Computed values

compound; space group; system; method; result
VHI; P6₃/mmc; -; DFT-LDA; magnetic moment 1.0 μB per atom
WMoS2Se2; P3m1; -; GFN1-xTB (tight binding); atomic volume 18 Å^3/atom
FePtNi₆; P4/mmm; +1% equibiaxial strain in (110); EAM (force field); "energy relative to the unstrained structure 2.186 meV atom⁻¹; ⟨σ∥⟩ (tension positive) 3.093 GPa"
In₆Te₂Se₃S; Cm; -3% equibiaxial strain in (010); PBE+D3(BJ); "largest S–ligand distance in the first coordination shell 2.580 angstrom; perpendicular strain ε⊥ along the (010) normal 1.865 %"